First-principles data

Q: What does PBEsol give for orthorhombic Ac1 Hf2 K1 O6 [Pmn2₁, #31]?
A: The density is 8.63 g/cm³.

Q: What does r2SCAN+rVV10 give for rhombohedral cesium germanium iodide [R3m, #160]?
A: The density is 4.63 g/cm³, the energy above competing phases is -14 meV/atom and the cohesive energy is 2.77 eV/atom.

Task: estimate the r2SCAN+rVV10 result for rhombohedral Al2 As2 Ca1 [R3̄m, #166].
Answer: density 3.51 g/cm³, energy above competing phases 34 meV/atom and cohesive energy 3.98 eV/atom

Q: What does r2SCAN give for trigonal barium tantalum oxynitride [P3₁, #144]?
A: The density is 8.67 g/cm³, the energy above competing phases is -44 meV/atom and the cohesive energy is 6.75 eV/atom.